First-principles data

| Crystal | Space group | System | Theory | Remark | Result |
|---|---|---|---|---|---|
| beta-silicon nitride | - | iron-on-silicon substitution, charge -2, spin 2, about Cs symmetry, nucleus: Si with 4 N at 1.66 to 1.76 Å, 3.14 Å from the atom with the most spin, mean of 2 alike | DD-PBE0 on HSE06 geometries | the isotropic part lacks core polarization | isotropic ²⁹Si hyperfine parameter A_iso -3.66 MHz; ²⁹Si dipolar hyperfine coupling T (A∥ = a_iso + 2T) -0.48 MHz |
| amorphous oxide with a metal composition of In:Ga:Zn = 5:1:6 | - | In atom (neighbours O at 2.08, 2.13, 2.16 and 2.20 Å; H at 1.85 Å; nearest metal Zn at 2.81 Å; 1.85 Å from the defect) at interstitial H (charge -1; as H on metal; nearest metals In at 1.9 Å, Zn at 1.9 Å, Zn at 3.0 Å, In at 3.1 Å and In at 3.3 Å) | r2SCAN | not checked against measurements; a learned potential made the glass; usually not the lowest form at this charge; without the cell's charged background, about 0.2 eV higher per unit of positive charge; with the core hole its sign may differ | In 1s XPS binding energy shift (initial-state approximation) referenced to the mean of all In sites in the defect-free film -0.06 eV; initial-state In 1s core-level binding energy shift relative to the same atom in the defect-free structure -0.19 eV |
| silicon carbide | F-43m, No. 216 | C vacancy at the Si core of the Lomer edge dislocation, Burgers vector 1/2⟨110⟩, line along ⟨110⟩, glide plane (001), core structure: 5/7 ring, one defect per 12.3 Å of line | dielectric-dependent r²SCAN hybrid on r²SCAN geometries | the same calculation in r2SCAN missed its lab check in Si; the crystal between the cell's cores is strongly sheared | E_b to the dislocation (q = +2, E_b > 0 attractive) 1.66 eV |
| silicon | Fd-3m, No. 227 | Si PKA, struck atom bonded to 4 Si, 144 atoms per cell, 0 K, momentum transfer along [0.33 0.32 1], 30° off the direction to a bonded atom, Si lying 2.0 Å downrange at a lateral offset of 1.2 Å | r²SCAN molecular dynamics | not checked against measurements; may be too low, as the damage wasn't relaxed; from the kinematics of one head-on collision with a free atom | minimum incident H ion energy to transfer the threshold displacement energy (any surviving defect) 177 eV; minimum incident He ion energy to transfer the threshold displacement energy (any surviving defect) 54.3 eV; minimum incident B ion energy to transfer the threshold displacement energy (any surviving defect) 29.5 eV; minimum incident F ion energy to transfer the threshold displacement energy (any surviving defect) 24.6 eV; minimum incident Ar ion energy to transfer the threshold displacement energy (any surviving defect) 24.4 eV; minimum incident As ion energy to transfer the threshold displacement energy (any surviving defect) 29.9 eV |
| amorphous oxide with a metal composition of In:Ga:Zn = 3:1:1 | - | O atom (bonded to 1 Ga and 2 Zn; 2.75 Å from the defect) at an O vacancy holding two H (charge +2; as one H on metal and a hydroxyl; the missing O was bonded to 1 In and 3 Zn; nearest metals In at 2.0 Å, Zn at 2.1 Å, Zn at 2.3 Å, Zn at 2.8 Å and Zn at 3.1 Å) | r2SCAN | such values missed their lab check; a learned potential made the glass | ¹⁷O quadrupole coupling C_Q (eQV_zz/h) 4.35 MHz; η_Q 0.70 |
| bare ruthenium(0001) | - | bis(ethylcyclopentadienyl)ruthenium adsorbed on a full inhibitor layer of trimethylamine (bound by NMe3 → C3H8N* + ½ H2; 3.2 per nm²), lateral cell area: 1.57 nm² | transition-state theory on rev-vdW-DF2//r²SCAN+rVV10 | not checked against measurements; with estimated vibrations | Arrhenius activation energy of molecular desorption at 250 °C 0.57 eV; log10 of the first-order rate constant for molecular desorption in s⁻¹ at 150 °C 11.4; log10 of the first-order rate constant for molecular desorption in s⁻¹ at 250 °C 12.8 |
| gas-phase dissociation Ta(NMe2)4⁻ → Ta(NMe2)3⁻ + NMe2 | - | - | ωB97M-V//ωB97X-D3(BJ) | not checked against measurements; the ion is at best metastable | energy of dissociation at 0 K 3.49 eV |
| rock salt GaN with Mg on 16.7% of the cation sites and Ti on 16.7% of the cation sites | - | stress-free, one quasi-random Ga32Mg8Ti8N48 cell | r²SCAN+rVV10 | - | volume per cation 18.99 Å³ |
| free pair of neutral zinc and zirconium atoms | - | lowest-energy electronic solution found, head-on encounter, energy as E_CM | scalar-relativistic ωB97M-V | not checked against measurements | distance of closest approach at 1000 eV 0.608 Å; distance of closest approach at 3000 eV 0.4273 Å |
| (0001)-oriented hexagonal La2O3 with a hydroxylated surface carrying 10.0 OH sites per nm² | - | surface O atom (bonded to 2 La, and to Zr of the adsorbate; level with the adsorbate-free surface's top heavy atom) beside the adsorbed product of the step O-H* + ZrCp(NMe2)3 → O-Zr(C5H5)(NMe2)2* + HNMe2, adsorbed at an areal density of 0.83/nm² | HSE06 ΔSCF on r²SCAN+rVV10 geometries | its lab check passed, but had no case like this; one of several forms of this termination; the surface is metastable, as it has a lower form; the product may have lower forms; a little less sure, as it converged slowly | O 1s XPS binding energy referred to the vacuum level of the surface before adsorption and calibrated to a single measured peak 532.63 eV |
| tungsten carbide | P-6m2, No. 187 | freestanding [10-10]-oriented nanowire, 0.65 nm in diameter,, W8C8 per period, 16 atoms in total | r2SCAN | magnetic here, unlike the bulk, perhaps spuriously; functionals differ widely on its moments | broadened density of states at the Fermi level (E_F in the band gap) 0.0013 states/(eV atom) |
| gas-phase reaction TaH5 → TaH4 + H | - | - | a collision-limit estimate on CCSD(T)//PBE0-D3(BJ) | not checked against measurements; the program warned about an electronic state | upper limit of log10 k∞ (k∞ in s⁻¹) at 200 °C -13.0; upper limit of log10 k∞ (k∞ in s⁻¹) at 300 °C -7.9; upper limit of log10 k∞ (k∞ in s⁻¹) at 400 °C -4.3 |